We ran transition-state theory on r²SCAN+rVV10 on the ligand transfer F* + SiCl2(CH3)2 → Cl* + SiFCl(CH3)2, which hands Cl to a top Zn atom (originally bonded to 5 F) on ZnF2 surface with (110) orientation (1.65 nm² supercell) (remark: this method missed its lab check on barriers) and found that its lg(r/s⁻¹) per free surface site at 250 °C, starting from the gas at a pressure of 1 Torr is 2.0, its lg(r/s⁻¹) per free surface site at 350 °C, starting from the gas at a pressure of 1 Torr is 1.7, its log10 of the rate constant (s⁻¹) from the adsorbed state at 150 °C is 1.3, its log10 of the rate constant (s⁻¹) from the adsorbed state at 250 °C is 3.3 and its log10 of the rate constant (s⁻¹) from the adsorbed state at 350 °C is 4.7.

We ran transition-state theory on rev-vdW-DF2//r²SCAN+rVV10 on the reaction NH3(g) + CH3* → NH2* + CH4(g) (exchange with a surface group; the molecule's H atom bonds to the surface group's C atom, and the rest of the molecule stays on the surface) at a surface Ga atom on GaN(0001) under +1.5% lateral strain with an adlayer of hydrogen outside the reaction site (θ_H = 0.75 ML, neighbouring Ga site occupied by H, cell area 1.08 nm²) (remark: not checked against measurements) and found that its log rate (base 10, s⁻¹ per free site) with the gas at 1 Torr as the initial state, at 700 °C is 3.3, its log rate (base 10, s⁻¹ per free site) with the gas at 1 Torr as the initial state, at 900 °C is 3.1, its log rate (base 10, s⁻¹ per free site) with the gas at 1 Torr as the initial state, at 1100 °C is 3.0, its log10 of the rate constant in s⁻¹ from the adsorbed state at 700 °C is 6.2, its log10 of the rate constant in s⁻¹ from the adsorbed state at 900 °C is 7.4 and its log10 of the rate constant in s⁻¹ from the adsorbed state at 1100 °C is 8.2.

We ran transition-state theory on HSE06-D3(BJ)//r²SCAN+rVV10 on the reaction PH3(g) → PH2* + H* (dissociative adsorption) at two bonded surface atoms (bare Ge and bare Ge) on Ge(110) with H termination away from the reaction site (1.36 nm² supercell) (remark: r2SCAN+rVV10 missed its lab check on barriers) and found that its log rate (base 10, s⁻¹ per free site) with the gas at 1 Torr as the initial state, at 300 °C is 2.6, its log rate (base 10, s⁻¹ per free site) with the gas at 1 Torr as the initial state, at 400 °C is 2.6, its log rate (base 10, s⁻¹ per free site) with the gas at 1 Torr as the initial state, at 500 °C is 2.5, its log10 of the rate constant in s⁻¹ from the adsorbed state at 300 °C is 4.8, its log10 of the rate constant in s⁻¹ from the adsorbed state at 400 °C is 5.9 and its log10 of the rate constant in s⁻¹ from the adsorbed state at 500 °C is 6.7.

We ran transition-state theory on r²SCAN+rVV10 on the etch step (*O)(*Si)(*SiCl)SiCl + HCl(g) → (*O)(*SiCl)SiCl2 + *SiH (HCl breaking the Si-Si back bond; O inserted in one of its back bonds) on Si(100)-(2×1), with one Cl on each dimer atom (1.18 nm² cell) (remark: this method missed its lab check on barriers; a lower path may exist) and found that its log10 of the rate of passage through the TS in s⁻¹ per free site from the gas-phase reactant at 1 Torr and 25 °C is -25.9, its log10 of the rate of passage through the TS in s⁻¹ per free site from the gas-phase reactant at 1 Torr and 250 °C is -13.4, its log10 of the rate of passage through the TS in s⁻¹ per free site from the gas-phase reactant at 1 Torr and 600 °C is -6.6, its log10 of the rate constant in s⁻¹ for reaction from the adsorbed state at 25 °C is -20.0 and its log10 of the rate constant in s⁻¹ for reaction from the adsorbed state at 250 °C is -6.7.

When the etch step (*O)2Si(OH)2 + FNO(g) → (*O)2SiF(OH) + OH(NO)(g) (FNO replacing OH) on OH-covered SiO2 (0001) surface (α-quartz model) with 9.7 silanediol-type hydroxyls per nm², counted as OH (1.44 nm² supercell) is calculated with transition-state theory on ωB97M-V//r²SCAN+rVV10 with a CCSD(T) cluster correction (remark: r2SCAN+rVV10 missed its lab check on barriers; a lower path may exist), the lg(r/s⁻¹) per free surface site at 25 °C, starting from the gas at a pressure of 1 Torr is -7.5, the lg(r/s⁻¹) per free surface site at 250 °C, starting from the gas at a pressure of 1 Torr is -4.1, the lg(r/s⁻¹) per free surface site at 600 °C, starting from the gas at a pressure of 1 Torr is -2.1, the log10 of the rate constant (s⁻¹) from the adsorbed state at 25 °C is -1.4, the log10 of the rate constant (s⁻¹) from the adsorbed state at 250 °C is 3.7 and the log10 of the rate constant (s⁻¹) from the adsorbed state at 600 °C is 6.4.

We ran transition-state theory on RPBE//r²SCAN+rVV10 on the reaction O-Hf(NEtMe)3* + H2O → O-Hf(NEtMe)2(OH)* + HNEtMe (co-reactant's ligand exchange; following O-H* + Hf(NEtMe)4 → O-Hf(NEtMe)3* + HNEtMe; the grafted Hf is bonded to one O and one OH of the surface) on hydroxylated h-La2O3(0001) with 10.0 OH/nm² (1.20 nm² supercell) (remark: r2SCAN+rVV10 missed its lab check on barriers; the barrier may be largely the molecule's release from another site) and found that its log rate (base 10, s⁻¹ per free site) with the gas at 1 Torr as the initial state, at 400 °C is 0.5, its log10 of the rate constant in s⁻¹ from the adsorbed state at 100 °C is 7.9, its log10 of the rate constant in s⁻¹ from the adsorbed state at 200 °C is 8.9 and its log10 of the rate constant in s⁻¹ from the adsorbed state at 300 °C is 9.6.

When the ligand transfer F* + SiCl4 → Cl* + SiFCl3, which hands Cl to a top Y atom (originally bonded to 8 F) on YF3(010) (1.66 nm² cell) is calculated with transition-state theory on r²SCAN+rVV10 (remark: this method missed its lab check on barriers), the lg(r/s⁻¹) per free surface site at 150 °C, starting from the gas at a pressure of 1 Torr is -2.5, the lg(r/s⁻¹) per free surface site at 250 °C, starting from the gas at a pressure of 1 Torr is -1.8, the lg(r/s⁻¹) per free surface site at 350 °C, starting from the gas at a pressure of 1 Torr is -1.4, the log10 of the rate constant (s⁻¹) from the adsorbed state at 150 °C is 2.9, the log10 of the rate constant (s⁻¹) from the adsorbed state at 250 °C is 4.6 and the log10 of the rate constant (s⁻¹) from the adsorbed state at 350 °C is 5.8.

We ran transition-state theory on HSE06-D3(BJ)//r²SCAN+rVV10 on the reaction Si3H8(g) → Si2H5* + SiH3* (dissociative adsorption) at the two atoms of one dimer (bare Ge and bare Ge) on otherwise H-saturated Si(001)(2×1) (2.36 nm² supercell) (remark: r2SCAN+rVV10 missed its lab check on barriers) and found that its log rate (base 10, s⁻¹ per free site) with the gas at 1 Torr as the initial state, at 400 °C is 3.1, its log rate (base 10, s⁻¹ per free site) with the gas at 1 Torr as the initial state, at 600 °C is 2.5, its log rate (base 10, s⁻¹ per free site) with the gas at 1 Torr as the initial state, at 800 °C is 2.1, its log rate (base 10, s⁻¹ per free site) with the gas at 1 Torr as the initial state, at 1000 °C is 1.9, its log10 of the rate constant in s⁻¹ from the adsorbed state at 400 °C is 9.1 and its log10 of the rate constant in s⁻¹ from the adsorbed state at 600 °C is 9.6.

When the reaction N-SiH2I* + NH3 → N-SiH2(NH2)* + HI (co-reactant's ligand exchange; following N-H* + SiH2I2 → N-SiH2I* + HI; the grafted Si is bonded to one NH of the surface) on β-Si3N4(0001), surface coverage 6.0 NH2 nm⁻² and 6.0 NH nm⁻² (1.50 nm² supercell) is calculated with transition-state theory on HSE06-D3(BJ)//r²SCAN+rVV10 (remark: r2SCAN+rVV10 missed its lab check on barriers; the products lie above the transition state), the log rate (base 10, s⁻¹ per free site) with the gas at 1 Torr as the initial state, at 100 °C is -0.2, the log rate (base 10, s⁻¹ per free site) with the gas at 1 Torr as the initial state, at 200 °C is 0.3, the log rate (base 10, s⁻¹ per free site) with the gas at 1 Torr as the initial state, at 300 °C is 0.6, the log rate (base 10, s⁻¹ per free site) with the gas at 1 Torr as the initial state, at 400 °C is 0.8, the log10 of the rate constant in s⁻¹ from the adsorbed state at 100 °C is 5.6 and the log10 of the rate constant in s⁻¹ from the adsorbed state at 200 °C is 6.8.

We ran transition-state theory on HSE06-D3(BJ)//r²SCAN+rVV10 on the reaction In(CH3)3(g) → In(CH3)2* + CH3* (dissociative adsorption; In(CH3)2 goes to the P atom and CH3 to the In atom) at the two atoms of one dimer (bare In and bare P) on bare InP (001) slab with a mixed-dimer 2×4 reconstruction (2.77 nm² supercell) (remark: r2SCAN+rVV10 missed its lab check on barriers) and found that its log rate (base 10, s⁻¹ per free site) with the gas at 1 Torr as the initial state, at 700 °C is 4.0, its log10 of the rate constant in s⁻¹ from the adsorbed state at 400 °C is 10.1, its log10 of the rate constant in s⁻¹ from the adsorbed state at 550 °C is 10.5 and its log10 of the rate constant in s⁻¹ from the adsorbed state at 700 °C is 10.8.

When the reaction Zn(CH3)2(g) → ZnCH3* + CH3* (dissociative adsorption) at the two atoms of one dimer (bare As and bare As) on clean GaAs(001) with the β2(2×4) reconstruction (topmost dimer, cell area 2.55 nm²) is calculated with transition-state theory on rev-vdW-DF2//r²SCAN+rVV10 (remark: r2SCAN+rVV10 missed its lab check on barriers; a lower path may exist), the log rate (base 10, s⁻¹ per free site) with the gas at 1 Torr as the initial state, at 400 °C is -6.9, the log rate (base 10, s⁻¹ per free site) with the gas at 1 Torr as the initial state, at 550 °C is -5.2, the log rate (base 10, s⁻¹ per free site) with the gas at 1 Torr as the initial state, at 700 °C is -4.0, the log10 of the rate constant in s⁻¹ from the adsorbed state at 400 °C is 1.2, the log10 of the rate constant in s⁻¹ from the adsorbed state at 550 °C is 3.2 and the log10 of the rate constant in s⁻¹ from the adsorbed state at 700 °C is 4.6.

When the ligand transfer F* + SiCl2(CH3)2 → Cl* + SiFCl(CH3)2, which hands Cl to a top Zr atom (originally bonded to 6 F) on β-ZrF4(100) slab (1.54 nm² supercell) is calculated with transition-state theory on RPBE//r²SCAN+rVV10 (remark: r2SCAN+rVV10 missed its lab check on barriers), the lg(r/s⁻¹) per free surface site at 150 °C, starting from the gas at a pressure of 1 Torr is -16.6, the lg(r/s⁻¹) per free surface site at 250 °C, starting from the gas at a pressure of 1 Torr is -13.4 and the lg(r/s⁻¹) per free surface site at 350 °C, starting from the gas at a pressure of 1 Torr is -11.3.

We ran transition-state theory on r²SCAN+rVV10 on the reaction SiH2Cl2(g) → SiHCl2* + H* (dissociative adsorption) at the two atoms of one dimer (bare Si and bare Si) on clean Si(001)-2×1, with one Sn atom in the nearest like top site that isn't bonded to the site (2.36 nm² cell) (remark: this method missed its lab check on barriers) and found that its log rate (base 10, s⁻¹ per free site) with the gas at 1 Torr as the initial state, at 400 °C is 2.4, its log rate (base 10, s⁻¹ per free site) with the gas at 1 Torr as the initial state, at 600 °C is 2.2, its log rate (base 10, s⁻¹ per free site) with the gas at 1 Torr as the initial state, at 800 °C is 2.1, its log rate (base 10, s⁻¹ per free site) with the gas at 1 Torr as the initial state, at 1000 °C is 2.1, its log10 of the rate constant in s⁻¹ from the adsorbed state at 400 °C is 9.8 and its log10 of the rate constant in s⁻¹ from the adsorbed state at 600 °C is 10.3.

We ran transition-state theory on ωB97M-V//r²SCAN+rVV10 on the reaction PH3(g) + CH3* → PH2* + CH4(g) (exchange with a surface group; the molecule's H atom bonds to the surface group's C atom, and the rest of the molecule stays on the surface) at a surface Al atom on otherwise adsorbate-free AlAs(110) surface (co-adsorbed H on an adjacent As, slab supercell with 1.36 nm² surface area per side) (remark: not checked against measurements) and found that its log rate (base 10, s⁻¹ per free site) with the gas at 1 Torr as the initial state, at 400 °C is -0.3, its log rate (base 10, s⁻¹ per free site) with the gas at 1 Torr as the initial state, at 550 °C is 0.1, its log rate (base 10, s⁻¹ per free site) with the gas at 1 Torr as the initial state, at 700 °C is 0.4, its log10 of the rate constant in s⁻¹ from the adsorbed state at 400 °C is 2.5, its log10 of the rate constant in s⁻¹ from the adsorbed state at 550 °C is 4.2 and its log10 of the rate constant in s⁻¹ from the adsorbed state at 700 °C is 5.4.

We ran transition-state theory on rev-vdW-DF2//r²SCAN+rVV10 on the ligand transfer F* + HCl → Cl* + HF, which hands Cl to a top La atom (originally bonded to 9 F) on LaF3 surface with (0001) orientation (1.33 nm² supercell) (remark: r2SCAN+rVV10 missed its lab check on barriers; the products lie above the transition state) and found that its lg(r/s⁻¹) per free surface site at 250 °C, starting from the gas at a pressure of 1 Torr is 4.6, its lg(r/s⁻¹) per free surface site at 350 °C, starting from the gas at a pressure of 1 Torr is 4.2, its log10 of the rate constant (s⁻¹) from the adsorbed state at 150 °C is 9.8, its log10 of the rate constant (s⁻¹) from the adsorbed state at 250 °C is 10.3 and its log10 of the rate constant (s⁻¹) from the adsorbed state at 350 °C is 10.6.

We ran transition-state theory on HSE06-D3(BJ)//r²SCAN+rVV10 on the ligand transfer F* + SiCl2(CH3)2 → Cl* + SiFCl(CH3)2, which hands Cl to the added Hf atom (originally bonded to 6 F) on HfF4(100) plus one HfF4 unit (1.52 nm² supercell) (remark: r2SCAN+rVV10 missed its lab check on barriers) and found that its lg(r/s⁻¹) per free surface site at 150 °C, starting from the gas at a pressure of 1 Torr is -1.4, its lg(r/s⁻¹) per free surface site at 250 °C, starting from the gas at a pressure of 1 Torr is -1.2, its lg(r/s⁻¹) per free surface site at 350 °C, starting from the gas at a pressure of 1 Torr is -1.0, its log10 of the rate constant (s⁻¹) from the adsorbed state at 150 °C is 3.3, its log10 of the rate constant (s⁻¹) from the adsorbed state at 250 °C is 4.9 and its log10 of the rate constant (s⁻¹) from the adsorbed state at 350 °C is 6.1.

When the reaction Si2H6(g) → SiH3* + SiH3* (dissociative adsorption; SiH3 goes to the Si atom and SiH3 to the Ge atom) at the two atoms of one dimer (bare Si and bare Ge) on H-terminated Si0.75Ge0.25(001)-(2×1) apart from the reaction site, pseudomorphically strained to Si (−1.0%) (2.36 nm² supercell) is calculated with transition-state theory on HSE06-D3(BJ)//r²SCAN+rVV10 (remark: r2SCAN+rVV10 missed its lab check on barriers; one random arrangement of the alloy), the log rate (base 10, s⁻¹ per free site) with the gas at 1 Torr as the initial state, at 400 °C is 1.2, the log rate (base 10, s⁻¹ per free site) with the gas at 1 Torr as the initial state, at 600 °C is 1.5, the log rate (base 10, s⁻¹ per free site) with the gas at 1 Torr as the initial state, at 800 °C is 1.7, the log rate (base 10, s⁻¹ per free site) with the gas at 1 Torr as the initial state, at 1000 °C is 1.8, the log10 of the rate constant in s⁻¹ from the adsorbed state at 400 °C is 7.6 and the log10 of the rate constant in s⁻¹ from the adsorbed state at 600 °C is 8.7.

We ran transition-state theory on HSE06-D3(BJ)//r²SCAN+rVV10 on the reaction H2(g) → H* + H* (dissociative adsorption; H goes to the Al rest atom and H to the Al adatom) at an adatom and the nearest rest atom (bare Al and bare Al) on 2×2 Al-adatom reconstruction of clean AlN(0001) (cell area 1.00 nm²) (remark: r2SCAN+rVV10 missed its lab check on barriers) and found that its lg(r/s⁻¹) per vacant site for reaction from the gas phase at 1100 °C and 1 Torr is 4.7, its lg(r/s⁻¹) per vacant site for reaction from the gas phase at 1350 °C and 1 Torr is 4.6 and its lg(r/s⁻¹) per vacant site for reaction from the gas phase at 1600 °C and 1 Torr is 4.5.

We ran transition-state theory on r²SCAN+rVV10 on the etch step *W + *OH + HCl(g) → *W-Cl + H2O(g) (HCl turning OH into H2O; once the site has reacted with 1 HCl) on W(110), with half a layer of O in threefold hollows (2×1) (1.13 nm² supercell) (remark: not checked against measurements; a lower path may exist) and found that its lg(r/s⁻¹) per free surface site at 25 °C, starting from the gas at a pressure of 1 Torr is 4.4, its lg(r/s⁻¹) per free surface site at 250 °C, starting from the gas at a pressure of 1 Torr is 3.6, its lg(r/s⁻¹) per free surface site at 600 °C, starting from the gas at a pressure of 1 Torr is 3.3, its log10 of the rate constant (s⁻¹) from the adsorbed state at 25 °C is 6.5, its log10 of the rate constant (s⁻¹) from the adsorbed state at 250 °C is 9.1 and its log10 of the rate constant (s⁻¹) from the adsorbed state at 600 °C is 10.5.

We ran transition-state theory on RPBE//r²SCAN+rVV10 on the etch step CH2F2(g) → CH2F (on 1 O and 1 Zn) + F (on 1 Zn) (CH2F2 breaking its C-F bond) on wurtzite-phase ZnO (10-10) surface without adsorbates (cell area 1.34 nm²) (remark: not checked against measurements) and found that its log10 of the rate of passage through the TS in s⁻¹ per free site from the gas-phase reactant at 1 Torr and 25 °C is -22.1, its log10 of the rate of passage through the TS in s⁻¹ per free site from the gas-phase reactant at 1 Torr and 250 °C is -11.8 and its log10 of the rate of passage through the TS in s⁻¹ per free site from the gas-phase reactant at 1 Torr and 600 °C is -6.1.